Computed values

- tetragonal Mn₂Au₃ (space group I4/mmm): HSE12 (remark: not the ground state) calculated energy band gap 0.0 eV
- SrNiGaGe2 (space group I4mm), on the lattice of SrNiSnGe2: AM05 calculated energy band gap 0.0 eV
- tetragonal CdNaAgSiS₄ (space group I-4), in the AgCuCdSiS₄ lattice: AK13 calculated energy band gap 2.9 eV
- trigonal RbGeSbBr₆ (space group P312), ε = +2% along [0001], all other strain components zero: DD-PBE0 calculated energy band gap 4.2 eV